Simulation summary

Task: estimate the r²SCAN result for an O atom (bonded to 1 In, 1 Ga and 2 Zn; 2.80 Å from the defect) at an O vacancy (charge 0; the missing O was bonded to 1 In, 2 Ga and 1 Zn; nearest metals Zn at 1.7 Å, Ga at 1.8 Å, Ga at 1.9 Å, In at 2.5 Å and Zn at 3.7 Å) in amorphous InGaZnO4 of low density (5.24 g/cm³) (remark: not checked against measurements; a learned potential made the glass; with the core hole its sign may differ).
Answer: initial-state ΔBE(O 1s) vs. the O mean in the defect-free film 0.20 eV and defect-induced initial-state shift in the O 1s binding energy of the same atom -0.11 eV